First-principles data

r²SCAN+rVV10 predicts that YMgScSe₄ [Imma] has a root-mean-square displacement of Y along one axis at 298 K of 0.106 angstrom, a root-mean-square displacement of Mg along one axis at 298 K of 0.110 angstrom, a root-mean-square displacement of Sc along one axis at 298 K of 0.103 angstrom and a root-mean-square displacement of Se along one axis at 298 K of 0.102 angstrom.
r²SCAN+rVV10 gives SrMg₂Sb₂ [P3̄m1] a Sr-projected mean phonon frequency of 102 1/cm, a Mg-projected mean phonon frequency of 215 1/cm and a Sb-projected mean phonon frequency of 107 1/cm.
HSE06 + SOC gives positive charge carriers (holes) in Mg₈ZnN₆ [P6₃/mcm] a (PF/τ)_max (300 K) of 19 ×10¹⁰ W/(m K² s), a (PF/τ)_max (600 K) of 37 ×10¹⁰ W/(m K² s) and a (PF/τ)_max (900 K) of 50 ×10¹⁰ W/(m K² s).
HSE06 + SOC predicts that holes in Na8CeSi6O18 [R-3m] (remark: The holes are so heavy that they may hop rather than move in bands, which the calculation assumes) has a Seebeck coefficient (1e+18 cm⁻³ doping, 600 K) of 817 uV/K, a Seebeck coefficient (1e+19 cm⁻³ doping, 600 K) of 619 uV/K, a Seebeck coefficient (1e+20 cm⁻³ doping, 600 K) of 421 uV/K and a Seebeck coefficient (1e+21 cm⁻³ doping, 600 K) of 225 uV/K.
r²SCAN+rVV10 predicts that PdSe₂O₅ [C2/c] has a square root of the a-axis mean-square displacement of Pd at 298 K of 0.096 angstrom, an rms vibrational amplitude of Pd in the b direction at 298 K of 0.094 angstrom, a root-mean-square displacement of palladium along the c axis at 298 K of 0.113 angstrom, a square root of the a-axis mean-square displacement of Se at 298 K of 0.097 angstrom, an rms vibrational amplitude of Se in the b direction at 298 K of 0.094 angstrom and a root-mean-square displacement of selenium along the c axis at 298 K of 0.114 angstrom.
r2SCAN meta-GGA predicts that Ba₂Ta₆O₁₅(SeO₃)₂ [C2/m] has a cell volume per atom of 15 Å^3/atom.
r2SCAN meta-GGA predicts that Cu2As [P4/nmm] has a root-mean-square displacement of copper along the c axis at 298 K of 0.104 angstrom, a 298 K rms displacement ⟨u_⊥c²⟩^(1/2) of copper atoms of 0.123 angstrom, a root-mean-square displacement of arsenic along the c axis at 298 K of 0.084 angstrom and a 298 K rms displacement ⟨u_⊥c²⟩^(1/2) of arsenic atoms of 0.100 angstrom.
r2SCAN meta-GGA gives SrSi2O5 [Cmce] a temperature coefficient of the conduction band edge at 300 K (fixed lattice) of -0.34 meV/K, a CBM ZPR (fixed lattice) of -250 meV and a CB edge energy shift ΔEc at 300 K excluding lattice expansion of -304 meV.
r2SCAN meta-GGA gives Y₃Mg₂VS₈ [R3̄m] (at a temperature of 600 K) a size of cubic forces relative to harmonic forces in per cent for classical thermal motion of 27, a four-phonon percentage of the total scattering rate of heat-carrying phonons of 13 and a percentage of lattice thermal conductivity from wave-like tunnelling of 13.
r2SCAN meta-GGA gives kesterite Cu2ZnGeS4 [I-4] (at 300 K) a phonon thermal conductivity along the a axis of 8.3 W/m·K, a κL along b of 8.3 W/m·K and a κ_lat (c axis) of 8.2 W/m·K.
r²SCAN+rVV10 predicts that HfSeS [P3m1] has a root-mean-square displacement of Hf along one axis at 298 K of 0.094 angstrom, a root-mean-square displacement of Se along one axis at 298 K of 0.091 angstrom and a root-mean-square displacement of S along one axis at 298 K of 0.091 angstrom.
r2SCAN meta-GGA predicts that AgCuPS4 [I-4] (at 300 K) has a median free path of the heat carriers of 34 nm, a median vg of heat-carrying phonons of 2.0 km/s and a median relaxation time of heat-carrying phonons of 15 ps.
r2SCAN meta-GGA predicts that Cd3O2S [Cc] (at 300 K) has a phonon thermal conductivity along the a axis of 4.0 W/m·K, a κL along b of 3.5 W/m·K and a κ_lat (c axis) of 4.1 W/m·K.
r²SCAN+rVV10 gives SrBi₂SnS₆ [R3] (at a temperature of 300 K) a phonon thermal conductivity along the a axis of 1.3 W/m·K, a κL along b of 1.3 W/m·K and a κ_lat (c axis) of 1.5 W/m·K.
r2SCAN meta-GGA predicts that LiNb₃O₈ [C2/c] has a mean on-site force constant Φii of Li of 33 N/m, a mean on-site force constant Φii of Nb of 496 N/m and a mean on-site force constant Φii of O of 223 N/m.
HSE06 + SOC predicts that positive charge carriers (holes) in In₃AlAs₄ [P4̄3m] has a Seebeck coefficient (1e+18 cm⁻³ doping, 900 K) of 634 uV/K, a Seebeck coefficient (1e+19 cm⁻³ doping, 900 K) of 456 uV/K, a Seebeck coefficient (1e+20 cm⁻³ doping, 900 K) of 266 uV/K and a Seebeck coefficient (1e+21 cm⁻³ doping, 900 K) of 118 uV/K.